Computed values

Q: What does DD-r²SCAN give for the point defect Cl_{Si} in silicon (ground-state configuration in each charge state)?
A: The trace of the relaxation volume tensor for q = +2, EF at the VBM is 11.2 Å³, the defect relaxation volume in charge state +2 at EF = E_CBM is 5.8 Å³, the minimum dE_f/dε over defect orientations for biaxial tensile strain in the (001) plane, q = +2, EF at the VBM is -102 meV/%, the upper bound over defect orientations of the formation energy change per unit tensile biaxial strain in the (001) plane, charge +2, Fermi level at VBM is -59 meV/%, the lowest slope of formation energy vs. tensile strain among defect orientations, uniaxial stress along [110], charge +2, Fermi level at the valence band maximum is -48 meV/% and the strain coefficient of the formation energy (tension positive) for uniaxial loading along [110] with free lateral relaxation, most positive over orientations, charge +2, Fermi level at EV is -9 meV/%.

Q: What does HSE06 give for the point defect Co_{Ga} in gallium nitride (ground-state configuration in each charge state) (remark: not checked against measurements)?
A: The Ω_rel at q = 0 is -0.1 Å³, the slope of the defect formation energy versus biaxial strain in the (001) plane (tensile positive) for charge state 0 is -1 meV/%, the rate of change of the formation energy with uniaxial-stress tensile strain along [100], q = 0, lowest value over orientations is -4 meV/% and the highest slope of formation energy vs. tensile strain among defect orientations, uniaxial stress along [100], charge 0 is 7 meV/%.

Task: estimate the DD-r²SCAN result for the point defect Nb_{Si} in quartz (silica) in P3_221 (ground-state configuration in each charge state) (remark: not checked against measurements).
Answer: Ω_rel at q = 0 16.3 Å³

Q: What does r²SCAN give for the point defect V_{Al} in OsAl in Pm-3m?
A: The point-defect relaxation volume from a 216-site supercell calculation is -6.5 Å³ and the shortest vacancy–Os distance is 2.49 Å.

Q: What does PBEsol give for the point defect Zn_{Ru} in B2 ruthenium aluminide in Pm-3m (remark: not checked against measurements)?
A: The relaxation volume is 1.6 Å³, the biaxial strain coefficient of the formation energy, (001) plane, tensile strain positive is -24 meV/% and the strain derivative of the defect formation energy under uniaxial tension along [100] is -8 meV/%.

Q: What does r²SCAN give for off-center O on the W site in tungsten in Im-3m?
A: The point-defect relaxation volume from a 216-site supercell calculation is -3.3 Å³, the d_min(defect–W) is 2.05 Å, the distance of the O defect atom from the centre of its site is 1.28 Å and the net atomic charge of the O defect atom from Bader analysis is -1.24 e.

Q: What does r²SCAN give for the point defect Pd_{Au} in gold in Fm-3m?
A: The point-defect relaxation volume from a 216-site supercell calculation is -3.0 Å³, the d_min(defect–Au) is 2.89 Å and the net atomic charge of the Pd defect atom from Bader analysis is 0.08 e.

Q: What does r²SCAN give for Mo on Si's site in 3C-SiC in F-43m (in its lowest form at each charge) (remark: not checked against measurements)?
A: The trace of the relaxation volume tensor for q = +1, EF at the VBM is 6.2 Å³, the defect relaxation volume in charge state +1 at EF = E_CBM is 5.7 Å³, the minimum dE_f/dε over defect orientations for biaxial tensile strain in the (001) plane, q = +1, EF at the VBM is -135 meV/%, the upper bound over defect orientations of the formation energy change per unit tensile biaxial strain in the (001) plane, charge +1, Fermi level at VBM is -86 meV/%, the lowest slope of formation energy vs. tensile strain among defect orientations, uniaxial stress along [110], charge +1, Fermi level at the valence band maximum is -71 meV/% and the strain coefficient of the formation energy (tension positive) for uniaxial loading along [110] with free lateral relaxation, most positive over orientations, charge +1, Fermi level at EV is -46 meV/%.

Task: estimate the DD-r²SCAN result for a nearest-neighbor H_{i}–V_{Sc} pair in C-type scandium oxide (ground-state configuration in each charge state) (remark: not checked against measurements).
Answer: Ω_rel at q = 0 4.3 Å³, minimum dE_f/dε over defect orientations for biaxial tensile strain in the (001) plane, charge state 0 -105 meV/%, upper bound over defect orientations of the formation energy change per unit tensile biaxial strain in the (001) plane, defect charge 0 16 meV/%, rate of change of the formation energy with uniaxial-stress tensile strain along [110], q = 0, lowest value over orientations -74 meV/% and highest slope of formation energy vs. tensile strain among defect orientations, uniaxial stress along [110], charge 0 71 meV/%

Task: estimate the HSE06 result for the point defect Cr_{Si} in beta-silicon nitride (ground-state configuration in each charge state) (remark: not checked against measurements).
Answer: trace of the relaxation volume tensor for q = -1, EF at the VBM 7.6 Å³ and defect relaxation volume in charge state -1 at EF = E_CBM 5.4 Å³

Task: estimate the DD-r²SCAN result for a nearest-neighbor V_{O}–Cl_{O} pair in α-alumina (ground-state configuration in each charge state) (remark: the pair may not be bound; not checked against measurements).
Answer: trace of the relaxation volume tensor for q = +2, EF at the VBM 13.1 Å³ and defect relaxation volume in charge state +2 at EF = E_CBM 29.2 Å³

Task: estimate the r²SCAN result for off-center H on the Ni site in dinickel silicide in Pnma (Ni 4c site with nearest-neighbor Si at 2.32 Å).
Answer: point-defect relaxation volume from a 192-site supercell calculation -1.2 Å³, d_min(defect–Ni) 1.59 Å, distance of the H defect atom from the centre of its site 1.19 Å and net atomic charge of the H defect atom from Bader analysis -0.19 e

Task: estimate the HSE06 result for the point defect Re_{Ga} in IGZO in P2/m (ordered cation distribution, stable (not metastable) configuration for each charge state) (remark: not checked against measurements).
Answer: trace of the relaxation volume tensor for q = +3, EF at the VBM 16.3 Å³ and defect relaxation volume in charge state +3 at EF = E_CBM 27.4 Å³

Q: What does DD-r²SCAN give for B on Al's site next to O on N's site in wurtzite AlN in P63mc (in its lowest form at each charge) (remark: not checked against measurements)?
A: The trace of the relaxation volume tensor for q = -1, EF at the VBM is -2.9 Å³, the defect relaxation volume in charge state -1 at EF = E_CBM is -10.0 Å³, the rate of change of the formation energy with equibiaxial tensile strain in (001), charge -1, Fermi level at the top of the valence band is -32 meV/%, the lowest slope of formation energy vs. tensile strain among defect orientations, uniaxial stress along [100], charge -1, Fermi level at the valence band maximum is -57 meV/% and the strain coefficient of the formation energy (tension positive) for uniaxial loading along [100] with free lateral relaxation, most positive over orientations, charge -1, Fermi level at EV is 80 meV/%.

Task: estimate the DD-r²SCAN result for Bi on Hf's site in HfSiO4 in I41/amd (in its lowest form at each charge) (remark: not checked against measurements).
Answer: trace of the relaxation volume tensor for q = -1, EF at the VBM 14.2 Å³, defect relaxation volume in charge state -1 at EF = E_CBM 10.4 Å³, rate of change of the formation energy with equibiaxial tensile strain in (001), charge -1, Fermi level at the top of the valence band -298 meV/% and formation energy change per unit tensile strain under [100] uniaxial stress, q = -1, EF at the valence band maximum -141 meV/%

Task: estimate the HSE06 result for the point defect He_{i} in zinc-blende SiGe in F-43m (ordered alloy, lowest-energy configuration along the migration path) (remark: a rival form or path lies close; not checked against measurements).
Answer: Ω_rel at q = 0 4.2 Å³